## the reaction Ir(C2H4)2(Cp)* → Ir(cyclo[CCHCHCHCH])(C2H4)2* + H* on Ir(211) precovered with 7.7 NH per nm², 1.82 nm² cell
RPBE//rev-vdW-DF2 results
remark: it binds differently on the clean surface; the top lies below the separated reactants or products
transition-state energy relative to that on the clean surface, both referenced to the gas phase: 2.27 eV

## Si2Cl6* ⟶ SiCl2SiCl3* + Cl* on a 17.7 nm⁻² Pt-precovered, Si-terminated PtSi(011) surface (b < a < c), 1.58 nm² cell
optB88-vdW//rev-vdW-DF2 results
remark: the same calculation in rev-vdW-DF2 missed its lab check on clean surfaces' barriers; it binds differently on the clean surface
transition-state energy relative to that on the clean surface, both referenced to the gas phase: -0.57 eV